First-principles data

When the Ruddlesden-Popper phase Sr4Ti3O10 ((001) film clamped to the lattice of SrMoO3, space group Aea2) is calculated with DFT-PBEsol (remark: not checked against measurements), the ω_min of the optical phonons at Γ (34-atom cell, nonanalytic term excluded) is 48 cm^-1 and the ω_max(Γ) (optical modes, 34-atom cell, no LO-TO splitting) is 799 cm^-1. We ran PBEsol on r2SCAN geometries on V replacing Ti at the I2 fault, (0001) plane, in titanium (Ti) (No. 194) (remark: not checked against measurements; this method finds another magnetic state) and found that its segregation energy at the site closest to the fault plane (negative = bound) is -0.076 eV. We ran harmonic transition-state theory on rev-vdW-DF2 on the surface reaction Al(CH3CH(CH2)CH3)2(Me-amd)(ads) → Al(CH3CH(CH2)CH3)(Me-amd)(ads) + CH3CH(CH2)CH3(ads) on Al/Ir-terminated IrAl(110) (Me-amd: N,N'-dimethylacetamidinate) (remark: this method missed its lab check on barriers) and found that its log10(kf/s⁻¹) at 200 °C is 10.1, its log10(kf/s⁻¹) at 300 °C is 10.6, its log10(kf/s⁻¹) at 400 °C is 11.0, its log10 of the site-normalized backward rate constant in s⁻¹ at unit coverages, 300 °C is 3.5 and its log10 of the reaction probability per gas-surface collision at 300 °C is 0.0. When the aqueous oxidation of the Si-H bond of Si-H at a corner of a ten-atom cage cut from silicon and capped with H, as on a (111) face (a cluster model of silicon) by H2O2 (stepwise oxidative pathway, 1 M etchant, 3 added explicit waters) is calculated with ωB97M-V/C-PCM//B3LYP-D4 (remark: this method missed its lab check; in ωB97M-V/SMD it lies below a neighboring minimum, so is no barrier from that side), the first transition-state Gibbs energy referenced to infinitely separated reactants (silicon–oxygen bond formation and 2 hydrogen transfers, 25 °C) is 116.1 kJ/mol. We ran DFT (r2SCAN) on an extra Ru atom in amorphous Nb2O5 (charge +4, mean over cells' lowest sites) (remark: this method missed its lab check; a learned potential made the glass) and found that its minimum interatomic distance to Ru is 1.92 angstrom. When an Cu atom dissolved interstitially in amorphous InGaZnO4 (electron chemical potential at midgap) is calculated with DFT (r2SCAN) (remark: not checked against measurements; a learned potential made the glass), the energetically favored charge state is 2 e. When a Zn atom (with a share of the trapped electrons; neighbours O at 1.94, 1.94 and 2.03 Å; nearest metal In at 2.68 Å; 1.68 Å from the defect) at an O vacancy (charge 0; the missing O was bonded to 1 In and 4 Zn; nearest metals Zn at 1.7 Å, Zn at 1.7 Å, In at 2.3 Å, Zn at 2.3 Å and Zn at 2.4 Å) in amorphous In-Zn-O with In:Zn = 1:5 is calculated with r2SCAN ΔSCF (remark: not checked against measurements; a learned potential made the glass; it may ionize in a larger cell), the core-electron binding energy shift ΔCEBE of Zn 2p from the Zn mean in the defect-free film is -0.05 eV. We ran DFT (r2SCAN) on (111) cleavage with Ru replacing Pt atoms at the fracture plane in platinum (Pt) (No. 225) (Ru coverage 3.72 atoms nm⁻² or 1 per 4 primitive 1×1 cells, no net cell charge, cleavage through a 2.27 Å interlayer gap) (remark: this method missed its lab check; a lower, probably false magnetic state was set aside) and found that its change in relaxed work of separation per Ru atom (bulk-to-surface segregation energy, negative if embrittling) is 0.51 eV and its relative change in relaxed work of separation with respect to the pure crystal is 8.9 %. We ran optB88-vdW//r2SCAN+rVV10 on the reaction [O]* + Mo(CO)6 → [O]Mo(CO)5* + CO at a full inhibitor layer of CF3COOH (bound by CF3COOH → C2OF3* + O* + ½ H2; 3.4 per nm²), less one molecule per cell, on clean W(110) surface (supercell area of 1.48 nm²) (remark: not checked against measurements) and found that its energy of the separated products relative to the separated reactants is -0.06 eV. When a surface Si atom (bonded to 2 Co and Si, and to 2 O of the adsorbate; 1.3 Å below the adsorbate-free surface's top heavy atom) beside reacted O3 (split into 2 × O (on Si) and O (on Co and Si)) on clean Si-Co-Si trilayer-terminated CoSi2(111) (adsorbed at a surface density of 0.91 × 10¹⁴ per cm²) is calculated with r2SCAN+rVV10 (remark: other products may be lower), the min. Si-Co bond distance is 2.20 angstrom, the maximum Si–Co bond length is 2.37 angstrom, the silicon–silicon bond length is 2.60 angstrom, the shortest Si–O bond length to the adsorbate is 1.76 angstrom and the longest Si–O bond length to the adsorbate is 1.77 angstrom. When dissociative electron attachment to gas-phase IrI2 yielding IrI⁻ + I is calculated with ωB97M-V//ωB97X-D3(BJ) (remark: not checked against measurements; includes a large, rough spin-orbit shift; a ground state's spin is unsure), the Eth (thermochemical, 0 K) is 0.73 eV. When polar Pca2₁ orthorhombic HfO2 ((101) film, equibiaxial strain -2%, single domain, long axis labelled 1, polarization axis labelled 3 with its sense taken from the fluorite parent) is calculated with r2SCAN+rVV10 (remark: not checked against measurements), the elastic stiffness coefficient c44 (Voigt notation) is 105 GPa, the elastic stiffness coefficient c55 (Voigt notation) is 109 GPa and the elastic stiffness coefficient c66 (Voigt notation) is 155 GPa. When a surface O atom (bonded to Ru, and to Si of the adsorbate; 0.8 Å above the adsorbate-free surface's top heavy atom) beside reacted SiHCl3 (split into Cl2Si (on O and Ru), H (on Ru) and Cl (on Ru)) on Ru(0001), with a quarter layer of O in hcp hollows (2×2) (coverage 0.99 per nm²) is calculated with RPBE ΔSCF on r2SCAN+rVV10 geometries (remark: its lab check passed, but had no case like this; other products may be lower), the binding energy of the O 1s photoemission line (zero at the Fermi level, calibrated using one measured line) is 529.28 eV. When interstitial H next to interstitial O in diamond cubic Si (Fd-3m) (charge -1, Cs symmetry, local vibrational mode: the 3rd highest of 5, a bend or wag of H across its bond to Si) is calculated with DFT (r2SCAN) (remark: less sure, as it changed much in a smaller cell), the KE(defect H)/KE(mode) is 0.97 and the angle between ⟨110⟩ and the displacement of the defect H atom is 0 °. We ran ωB97X-D3(BJ) on gaseous TiCl(NH3)⁻ (triplet, anion of: amminechlorotitanium) and found that its Ti–Cl distance is 2.367 angstrom, its Ti–N distance is 2.224 angstrom and its angle Cl-Ti-N is 180 °. When a single gas-phase pair of neutral Al and Os atoms (lowest state identified, spin-unrestricted SCF) is calculated with scalar-relativistic r2SCAN, the 2M_S at R = 1.2 Å is 1, the 2M_S at R = 1.3 Å is 1, the 2M_S at R = 1.6 Å is 3, the 2M_S at R = 1.8 Å is 3, the 2M_S at R = 2 Å is 3 and the 2M_S at R = 2.2 Å is 3. When gaseous SiF4(PMe3) (name: tetrafluoro(trimethylphosphine)silicon) is calculated with PBE0-D3(BJ)//ωB97X-D3(BJ) (remark: not checked against measurements; the ion is at best metastable; a dipole-bound anion wouldn't show in this basis), the adiabatic electron affinity (AEA) with the anion as a loose complex of fragments is -0.27 eV. We ran PBEsol on r2SCAN geometries on an extra Li atom in borosilicate glass with four B to 15 Si (average of the lowest-energy sites of the cells) (remark: not checked against measurements; the glass is a bond-switching model; charge or spin leaves the guest in some cells) and found that its (+1/0) CTL above the VBM is 4.88 eV. When an interstitial Pt atom in beta-silicon nitride (charge -1, spin 1/2, about C3h symmetry, nucleus: Si with 4 N at 1.72 to 1.74 Å, 3.97 Å from the atom with the most spin, mean of 6 alike) is calculated with hybrid DFT (HSE06) (remark: this charge is never the stable one), the Voronoi atomic spin population ρ is 0.003 electrons, the PAW-sphere p spin population of the atom is 0.001 electrons and the d-projected spin magnetization within the atom's PAW sphere is 0.001 electrons. We ran DFT (r2SCAN) on Ru adatom on bcc Mo(110), one per surface cell (surface unit cell of area 112 Å²) (remark: not checked against measurements) and found that its share of surface-reflected electrons that conserve k∥ is 0.71 and its interband reflection probability of electrons is 0.23. We ran r2SCAN + spin-orbit coupling on Pb3Zr5Si (No. 193) (crystal structure from r2SCAN) and found that its a-axis ρ₀λ figure of merit in the constant-mean-free-path approximation is 32.2 ×10⁻¹⁶ Ω m², its ρλ along the c axis at constant λ is 16.4 ×10⁻¹⁶ Ω m² and its ρλ (constant λ, from direction-averaged σ) is 24.3 ×10⁻¹⁶ Ω m². When the gas-phase reaction MoF3 → MoF2 + F is calculated with ωB97M-V//PBE0-D3(BJ), the bond dissociation enthalpy at 298 K is 528.5 kJ/mol, the Gibbs energy change on reaction at 298 K and 1 bar is 487 kJ/mol, the Gibbs energy change on reaction at 500 K and 1 bar is 459 kJ/mol and the Gibbs energy change on reaction at 700 K and 1 bar is 431 kJ/mol. When Ga,Ta-codoped polar orthorhombic Hf0.5Zr0.5O2 (Pca2₁) with 12.5% Ga and 12.5% Ta on the cation sites (cell and ions relaxed to zero stress, single Hf12Zr12Ga4Ta4O64 SQS cell, single-domain state, 1 along the long axis, 3 along P measured from the fluorite phase) is calculated with DFT-PBEsol (remark: not checked against measurements; functionals disagree widely), the thin-film piezoelectric coefficient d33,f along c, substrate-clamped is -5.27 pm/V. When vacancy-mediated W diffusion in TiRu (No. 221) (substitutional on the Ru site, paired with V_Ru) is calculated with DFT (r2SCAN) (remark: not checked against measurements), the binding energy of the solute–vacancy pair (positive values mean binding) is -0.08 eV.